Calculated properties

## SrFePdGe2 (I-4m2), (100) surface, 8.5 Å film
PBEsol results
surface energy: 1.23 J/m²

## epsilon-Ti2N (P42/mnm), (100) surface, 12.4 Å film
LDA results
remark: doubtful: it includes the strain energy of another functional's geometry
surface energy: 3.50 J/m²